DFT results

nitrided SiO2 film on the polar 4H-SiC surfaces, Si atom (bonded to 3 O at 1.63 to 1.64 Å and 1 Si at 2.56 Å; 1.4 Å from the defect's centre; 4.1 Å into the amorphous SiO2 from the interface at the C face (000-1) of 4H-SiC) at an O vacancy (charge 0; 5.4 Å into the amorphous SiO2 from the interface at the C face (000-1) of 4H-SiC) in a stack by HSE06 ΔSCF (remark: atoms' shifts narrowly missed their lab check; one small model of the interface; the frozen core made Si's shifts 12% too large in test molecules) → Si 2p CLS vs. the same atom with the defect absent -0.56 eV
SiO2 film on the Si(111) substrate, Si atom (bonded to 1 H at 1.50 Å and 4 O at 1.65 to 1.78 Å; bonded to the added H; 5.1 Å into the amorphous SiO2 from the other interface) at interstitial H (charge -1; 6.0 Å into the amorphous SiO2 from the interface) in a stack by PBEsol ΔSCF on HSE06 geometries (remark: atoms' shifts narrowly missed their lab check; one small model of the interface; the frozen core made Si's shifts 12% too large in test molecules) → Si 2p CLS vs. the same atom with the defect absent -1.90 eV, Si 2p initial-state shift referenced to the same atom without the defect -1.61 eV, core-hole screening contribution to the Si 2p shift with respect to the same atom in the absence of the defect -0.29 eV